Simulation summary

* clean Ru(0001) surface, reaction Ru(PhEt)(Et-chd) → Ru(PhEt)* + Et-chd* (Ru(PhEt)(Et-chd) = (1-ethyl-1,4-cyclohexadiene)(ethylbenzene)ruthenium) at a full inhibitor layer of trimethoxy(propyl)silane (bound by Si(nPr)(OMe)3 → SiC6H15O3* + ½ H2; 1.9 per nm²), lateral cell area 1.57 nm², under 10 Pa of gas: transition-state theory on rev-vdW-DF2//r2SCAN+rVV10 (remark: not checked against measurements; a by-product's leaving isn't counted; a higher saddle may lie on the way; a spectator ligand has slipped on or left its metal; from a constrained structure, not a true saddle; the inhibitors move aside, over an unknown barrier; the product can fall back, so it assumes a further step that takes 1 s; with estimated vibrations) log10 of the net rate per site in s⁻¹, ignoring competing reactions (150 °C) -27.3, log10 of the net rate per site in s⁻¹, ignoring competing reactions (250 °C) -22.1, log10 of the net rate per site in s⁻¹, ignoring competing reactions (350 °C) -18.8
* amorphous SiO2 with 4.1 OH per nm², carrying the product of O-H* + MoO2Br2 → O-MoO2Br* + HBr, reaction MoO2Br* + H2 → MoHOBr(OH)*, 1.45 nm² cell, gas at 10 Pa: transition-state theory on HSE06-D3(BJ)//r2SCAN+rVV10 (remark: not checked against measurements; a lower path may exist; one patch of a glass that a learned potential made; the product can fall back, so it assumes a further step that takes 1 s; the slab has a lower form; with estimated vibrations) log10 of the net rate per site in s⁻¹, ignoring competing reactions (150 °C) -13.6, log10 of the net rate per site in s⁻¹, ignoring competing reactions (250 °C) -11.1, log10 of the net rate per site in s⁻¹, ignoring competing reactions (350 °C) -11.0, log10 of the net rate per site in s⁻¹, ignoring competing reactions (450 °C) -11.1
* amorphous Si3N4 with 4.3 NH2 and 4.3 NH per nm², reaction N-H* + AlHMe2 → N-AlMe2* + H2 (AlHMe2 = hydridodimethylaluminium), 1.16 nm² cell, gas at 10 Pa: transition-state theory on r2SCAN+rVV10 (remark: this method missed its lab check on sticking probabilities; a higher saddle may lie on the way; its edge-sharing tetrahedra may be unusually reactive; one patch of a glass that a learned potential made; the slab has a lower form) log10 of the net rate per site in s⁻¹, ignoring competing reactions (150 °C) 4.5, log10 of the net rate per site in s⁻¹, ignoring competing reactions (250 °C) 4.5, log10 of the net rate per site in s⁻¹, ignoring competing reactions (350 °C) 4.4, log10 of the net rate per site in s⁻¹, ignoring competing reactions (450 °C) 4.4
* OH-terminated amorphous Al<sub>2</sub>O<sub>3</sub> (7.2 OH nm⁻²), reaction O-H* + Mo(PhEt)2 → O-Mo(PhEt)(PhEt·H)* (Mo(PhEt)2 = bis(ethylbenzene)molybdenum) at a full inhibitor layer of acetic acid (bound by AcOH + OH* → C2H3O2* + H2O; 5.4 per nm²), less one molecule per cell,, lateral cell area 1.11 nm², under 10 Pa of gas: transition-state theory on r2SCAN+rVV10 (remark: not checked against measurements; a surface atom is drawn up, over an unknown barrier; an unconfirmed saddle; one patch of a glass that a learned potential made; the product can fall back, so it assumes a further step that takes 1 s; the reference layer relaxed to a lower form; the slab has a lower form; with estimated vibrations) log10 of the net rate per site in s⁻¹, ignoring competing reactions (150 °C) -33.8, log10 of the net rate per site in s⁻¹, ignoring competing reactions (250 °C) -30.5, log10 of the net rate per site in s⁻¹, ignoring competing reactions (350 °C) -28.2
* bare Cu(111), reaction [C2H3O2]* + Ta(NMe2)5 → NMe2* + [C2H3O2]Ta(NMe2)4* (Ta(NMe2)5 = pentakis(dimethylamido)tantalum) at a full inhibitor layer of acetic acid (bound by AcOH → C2H3O2* + ½ H2; 6.7 per nm²), less one molecule per cell,, 1.48 nm² cell, gas at 10 Pa: transition-state theory on rev-vdW-DF2//r2SCAN+rVV10 (remark: not checked against measurements; a product has no bond to the surface, and might desorb; a surface atom is drawn up, over an unknown barrier; from a constrained structure, not a true saddle; the constraint may raise the top; the product can fall back, so it assumes a further step that takes 1 s; with estimated vibrations) log10 of the net rate per site in s⁻¹, ignoring competing reactions (150 °C) -14.9, log10 of the net rate per site in s⁻¹, ignoring competing reactions (250 °C) -12.4, log10 of the net rate per site in s⁻¹, ignoring competing reactions (350 °C) -10.7
* bare TiN(100), reaction [C6H6N]* + WCl5 → Cl* + [C6H6N]WCl4 at a full inhibitor layer of aniline (bound by aniline → C6H6N* + ½ H2; 4.5 per nm²), 1.78 nm² cell, gas at 10 Pa: transition-state theory on rev-vdW-DF2//r2SCAN+rVV10 (remark: not checked against measurements; an inhibitor lifts off the surface, over an unknown barrier; from a constrained structure, not a true saddle; in the adsorbed product the ligand only bridges to the surface; its electronic state is in doubt; the adsorbed precursor is ionized, so this holds only at about one per cell; the separated products may be too high; with estimated vibrations) log10 of the net rate per site in s⁻¹, ignoring competing reactions (250 °C) 4.1, log10 of the net rate per site in s⁻¹, ignoring competing reactions (400 °C) 4.0, log10 of the net rate per site in s⁻¹, ignoring competing reactions (550 °C) 3.9
* clean Mo(110) surface, reaction Mo(NtBu)2(NMe2)2 → Mo(NtBu)2(NMe2)* + NMe2* (Mo(NtBu)2(NMe2)2 = bis(tert-butylimido)bis(dimethylamido)molybdenum) at a full inhibitor layer of butylphosphonic acid (bound by BuPO3H2 → PC4H10O3* + ½ H2; 5.9 per nm²), lateral cell area 1.54 nm², under 10 Pa of gas: transition-state theory on rev-vdW-DF2//r2SCAN+rVV10 (remark: not checked against measurements; a structure isn't fully relaxed; a surface atom is drawn up, over an unknown barrier; an inhibitor lifts off the surface, over an unknown barrier; from a constrained structure, not a true saddle; includes a rearrangement of the surface; its electronic state is in doubt; the final products' energy is unknown; the inhibitors move aside, over an unknown barrier; with estimated vibrations) log10 of the net rate per site in s⁻¹, ignoring competing reactions (150 °C) -55.7, log10 of the net rate per site in s⁻¹, ignoring competing reactions (250 °C) -46.5, log10 of the net rate per site in s⁻¹, ignoring competing reactions (350 °C) -40.2
* OH-terminated amorphous TiO<sub>2</sub> (4.1 OH nm⁻²), reaction [C4H9S]* + Ti(NMe2)4 → NMe2* + [C4H9S]Ti(NMe2)3 (Ti(NMe2)4 = tetrakis(dimethylamido)titanium) at a full inhibitor layer of butanethiol (bound by BuSH + OH* → C4H9S* + H2O; 2.7 per nm²), less one molecule per cell,, lateral cell area 1.46 nm², under 10 Pa of gas: transition-state theory on r2SCAN+rVV10 (remark: not checked against measurements; no saddle was found; one patch of a glass that a learned potential made; the adsorbed product is only the whole precursor, with a bridging ligand; the products lie above the transition state; with estimated vibrations) log10 of the net rate per site in s⁻¹, ignoring competing reactions (150 °C) 0.9, log10 of the net rate per site in s⁻¹, ignoring competing reactions (250 °C) 3.0, log10 of the net rate per site in s⁻¹, ignoring competing reactions (350 °C) 3.1
* OH-terminated amorphous HfO<sub>2</sub> (6.7 OH nm⁻²), reaction O-H* + HfCl4 → O-HfCl3* + HCl at a full inhibitor layer of aniline (bound by aniline + OH* → C6H6N* + H2O; 4.2 per nm²), less one molecule per cell,, lateral cell area 1.19 nm², under 10 Pa of gas: transition-state theory on HSE06-D3(BJ)//r2SCAN+rVV10 (remark: not checked against measurements; from a constrained structure, not a true saddle; one patch of a glass that a learned potential made; the top may be a constrained point on the way into the layer; with estimated vibrations) log10 of the net rate per site in s⁻¹, ignoring competing reactions (150 °C) 4.0, log10 of the net rate per site in s⁻¹, ignoring competing reactions (250 °C) 3.3, log10 of the net rate per site in s⁻¹, ignoring competing reactions (350 °C) 2.7
* bare W(110), reaction Ru(EtCp)2 → C14H17Ru* + H* (by C-H scission; Ru(EtCp)2 = bis(ethylcyclopentadienyl)ruthenium) at a full inhibitor layer of butanethiol (bound by BuSH → C4H9* + S* + ½ H2; 2.7 per nm²), less one molecule per cell,, 1.48 nm² cell, gas at 10 Pa: transition-state theory on rev-vdW-DF2//r2SCAN+rVV10 (remark: not checked against measurements; a spectator ligand has slipped on or left its metal; assumes that the H is carried off; no path to this product was searched; with estimated vibrations) log10 of the net rate per site in s⁻¹, ignoring competing reactions (150 °C) 0.9, log10 of the net rate per site in s⁻¹, ignoring competing reactions (250 °C) 3.2, log10 of the net rate per site in s⁻¹, ignoring competing reactions (350 °C) 3.5
* hydroxylated m-ZrO<sub>2</sub>(-111) surface (4.5 bridging OH/nm²), reaction [C6H5N]H* + HfCl4 → [C6H5N]HfCl3* + HCl at a full inhibitor layer of aniline (bound by aniline + OH* → C6H6N* + H2O; 2.3 per nm²), less one molecule per cell,, lateral cell area 1.33 nm², under 10 Pa of gas: transition-state theory on HSE06-D3(BJ)//r2SCAN+rVV10 (remark: not checked against measurements; a higher saddle may lie on the way; from a constrained structure, not a true saddle; with estimated vibrations) log10 of the net rate per site in s⁻¹, ignoring competing reactions (150 °C) -5.7, log10 of the net rate per site in s⁻¹, ignoring competing reactions (250 °C) -2.1, log10 of the net rate per site in s⁻¹, ignoring competing reactions (350 °C) 0.3
* OH-terminated amorphous Ta<sub>2</sub>O<sub>5</sub> (4.7 OH nm⁻²), reaction O-H* + HfCp2Cl2 → O-Hf(C5H5)2Cl* + HCl (HfCp2Cl2 = dichlorobis(cyclopentadienyl)hafnium), lateral cell area 1.27 nm², under 10 Pa of gas: transition-state theory on rev-vdW-DF2//r2SCAN+rVV10 (remark: this method missed its lab check on sticking probabilities; one patch of a glass that a learned potential made; the slab has a lower form; with estimated vibrations) log10 of the net rate per site in s⁻¹, ignoring competing reactions (150 °C) 3.9, log10 of the net rate per site in s⁻¹, ignoring competing reactions (250 °C) 3.1, log10 of the net rate per site in s⁻¹, ignoring competing reactions (350 °C) 2.2, log10 of the net rate per site in s⁻¹, ignoring competing reactions (450 °C) 1.5